Calculated properties

With transition-state theory on HSE06-D3(BJ)//r2SCAN+rVV10, we obtain for the reaction C3H9OSi* + H* → C3H10OSi at a full inhibitor layer of hexamethyldisilazane (bound by SiMe3(NHSiMe3) + H* → SiC3H9* + SiC3H11N; 2.8 per nm²) on a-SiO2 slab with 4.1 surface OH per nm² (1.45 nm² cell) (remark: r2SCAN+rVV10 missed its lab check on layers' densities and losses; a lower path may exist; an unconfirmed saddle; one patch of a glass that a learned potential made; the slab has a lower form; with estimated vibrations) an activation energy of the forward reaction from the local Arrhenius slope at 250 °C of 1.63 eV, a log10 of the first-order rate constant of the forward reaction in s⁻¹ at 250 °C of -2.2 and a log10 of the rate constant of the reverse reaction in s⁻¹ at 250 °C of 11.2.